Computed values

harmonic transition-state theory on optB88-vdW//rev-vdW-DF2 predicts that H2* + Cl* → HCl* + H* on Ir(111) (7.8 Cl/nm² precoverage) (1.03 nm² of surface per periodic cell) (remark: the same calculation in rev-vdW-DF2 missed its lab check on clean surfaces' barriers; the layer rearranges into a higher form than its reference, and a lower one may exist; the search may have missed a lower arrangement of the layer) has a lg(kf/s⁻¹) at 200 °C, site-normalised, unit coverages of 9.1, a lg(kf/s⁻¹) at 300 °C, site-normalised, unit coverages of 9.8, a lg(kf/s⁻¹) at 400 °C, site-normalised, unit coverages of 10.2 and a log10 of the backward rate constant in site⁻¹ s⁻¹ at 300 °C and unit coverages of 7.1.

harmonic transition-state theory on optB88-vdW//rev-vdW-DF2 gives the reaction Ni(CH2CHCH2)(Cp)* → Ni(cyclo[CCHCHCHCH])(CH2CHCH2)* + H* on Ni-terminated δ-Ni2Si(100) (axes b < a < c) precovered with 2.9 N(CH3)2 per nm² (1.05 nm² of surface per periodic cell) (remark: the same calculation in rev-vdW-DF2 missed its lab check on clean surfaces' barriers; the layer rearranges into a higher form than its reference, and a lower one may exist; an adsorbate's ring lies on the surface, and has nearly left its metal; may be too fast, as any rise to the separated fragments isn't counted) a log₁₀ of the forward rate constant kf (s⁻¹) at 200 °C of 6.4, a log₁₀ of the forward rate constant kf (s⁻¹) at 300 °C of 7.8 and a log₁₀ of the forward rate constant kf (s⁻¹) at 400 °C of 8.8.